Computed values

According to optB88-vdW on rev-vdW-DF2 geometries, an ordered monolayer of the silanetriol C8H20O3Si (O-H* + R-Si(OH)3 → O-Si(OH)2R* + H2O, R = octyl) on hydroxylated rutile SnO2(110), with 4.7 terminal OH and 4.7 bridging OH per nm² (remark: not checked against measurements; sensitive to the slab's thickness; the silanes aren't cross-linked; a small difference, which magnifies errors) has a reaction energy per added molecule (on going from 3.11 to 4.66 per nm², negative if favourable) of -0.6 eV. According to BEEF-vdW on rev-vdW-DF2 geometries, an ordered monolayer of the phosphonic acid C11H25O3P (R-PO(OH)2 → RPO3H* + H*, R = undecyl, H* on a surface anion) on clean rutile TiO2(110) (remark: not checked against measurements; sensitive to the slab's thickness; a small difference, which magnifies errors; at one density or more, not every molecule is bonded to the surface; at one density or more, protons moved, so the layer isn't quite the equation's product) has a reaction energy per added molecule (on going from 3.49 to 5.23 per nm², negative if favourable) of -0.9 eV. At the r²SCAN+rVV10 on rev-vdW-DF2 geometries level, an ordered monolayer of the phosphonic acid C18H39O3P (R-PO(OH)2 → RPO3* + H2, R = octadecyl) on bare Al(111) (remark: not checked against measurements; a thicker slab binds a little more weakly; a small difference, which magnifies errors; at one density or more, the molecules pull a cation off the surface, and may etch it) shows a reaction energy per added molecule (on going from 4.15 to 4.84 per nm², negative if favourable) of -9.1 eV. According to BEEF-vdW on rev-vdW-DF2 geometries, an ordered monolayer of the carboxylic acid C7HF5O2 (R-COOH → RCOO* + H*, R = pentafluorophenyl, H* on a surface anion) on bare (10-10)-oriented AlN surface (remark: not checked against measurements; a small difference, which magnifies errors) has a reaction energy per added molecule (on going from 2.59 to 3.24 per nm², negative if favourable) of -5.3 eV and a reaction energy per added molecule (on going from 3.24 to 4.32 per nm², negative if favourable) of -2.3 eV. At the optB88-vdW on rev-vdW-DF2 geometries level, an ordered monolayer of the sulfonic acid C12H26O3S (R-SO3H → RSO3* + ½ H2, R = dodecyl) on bare Cu(100) (remark: not checked against measurements; a small difference, which magnifies errors) shows a reaction energy per added molecule (on going from 4.51 to 5.26 per nm², negative if favourable) of -2.2 eV. According to optB88-vdW on rev-vdW-DF2 geometries, an ordered monolayer of the carboxylic acid C7H5F9O2 (R-COOH → RCOO* + ½ H2, R = 1H,1H,2H,2H-perfluorohexyl) on clean Mo(110) (remark: not checked against measurements; a small difference, which magnifies errors; at one density or more, a carboxylate has bent over, and binds through its carbon too) has a reaction energy per added molecule (on going from 2.38 to 2.86 per nm², negative if favourable) of -2.6 eV and a reaction energy per added molecule (on going from 2.86 to 3.58 per nm², negative if favourable) of -3.1 eV.